Calculations on wurtzite boron monophosphide (space group #186) with r2SCAN yield a magnetization M of 0.0 μB/atom.
With r²SCAN+rVV10, we obtain for orthorhombic rubidium beryllium phosphide RbBeP (space group #62) a magnetization M of 0.0 μB/atom.
Calculations on Sr2Al2TiGeO6(BO3)2 (space group P-3) with r2SCAN yield an E_hull (compound itself excluded from the hull) of 34 meV/atom.
With Boltzmann equation in r²SCAN+U, we obtain for monoclinic V₂BaSi₄O₁₂ (space group #12) (temperature: 300) (remark: without scattering by spins) a κ_l,avg (300 K, phonon BTE, r2SCAN+U) of 5.84 W/(m·K), a lattice thermal conductivity along the least conductive direction at 300 K (r2SCAN+U) of 2.37 W/(m·K) and a κ_L,max/κ_L,min (r2SCAN+U, 300 K) of 3.4.
Calculations on tetragonal Fe₄PbSr₆O₁₀Br₄Cl₂ (space group #115) with HSE06 with spin-orbit coupling where it matters, averaged at 300 K, over all directions (remark: without spin-orbit coupling) yield a direction-averaged hole mass from HSE06 of 0.50 mₑ.
Calculations on trigonal cobalt aluminum oxide Co₂Al₄O₉ (space group #165) (start: r²SCAN) with GW (G0W0 from r²SCAN) yield a computed E_g of 3.5 eV.
Calculations on a cubic intermetallic DyGa₂Sn₁₄(331) slab (space group #216) with r2SCAN yield a surface energy σ of 0.6 J/m2.
Calculations on monoclinic lanthanum magnesium tin oxide La₂MgSnO₆ (space group #14) (temperature: 300) with Boltzmann equation in PET-MAD, on a structure that the potential relaxed and DFT didn't yield an average κ_L at 300 K (MLIP, BTE) of 4.15 W/(m·K), a largest principal value of the lattice thermal conductivity tensor at 300 K (machine learning interatomic potential, phonon BTE) of 4.35 W/(m·K), a Boltzmann-transport lattice thermal conductivity κ_l along the poorest-conducting direction at 300 K from a machine-learned force field of 3.95 W/(m·K), a lattice thermal conductivity anisotropy ratio κ_max/κ_min at 300 K (BTE, machine-learned potential) of 1.10, a directionally averaged lattice thermal conductivity κ_L of the isotopically pure crystal at 300 K from the phonon BTE with an ML potential of 4.16 W/(m·K) and a mean frequency-normalised phonon linewidth at 300 K from MLIP-based Boltzmann transport of 2.54 %.
With r²SCAN, at 300 K with vibrations, we obtain for monoclinic zinc tin oxide Zn₂Sn₃O₈ (space group #12) a mean atomic volume at T = 300 K (r²SCAN, lattice vibrations included) of 12.46 Å3/atom.
With r²SCAN with the gap of HSE06, with independent particles, we obtain for rhombohedral HfGeBr₃Cl₃ (space group #146) a 193 nm k value of the film of 1.22 and a film refractive index at 193 nm of 1.76.
With r2SCAN, we obtain for NaLuCd2Te4 (space group P-3m1) a mass per unit volume of 5.85 g/cm3, an E_hull (compound itself excluded from the hull) of 40 meV/atom and a crystal binding energy relative to isolated atoms of 3.07 eV/atom.
With r2SCAN, we obtain for orthorhombic vanadium ruthenium silicide V₂RuSi (space group #40) a G-modulus of 136 GPa and an E-modulus of 345 GPa.